DFT results

Within r2SCAN+rVV10, a C atom (in C3H7O; bonded to 3 H and C; one of 2 alike) of reacted Ti(OiPr)4 (split into C9H21O3Ti (on O and Zr) and C3H7O (on Zr)) on bare (-111) surface of monoclinic ZrO2 (at a coverage of 0.56/nm²) (remark: other products may be lower) is found to have a bond distance R(C–H) of 1.09 angstrom, a r(C-C) of 1.52 angstrom and a height above the topmost non-hydrogen atom of the adsorbate-free surface of 2.6 angstrom.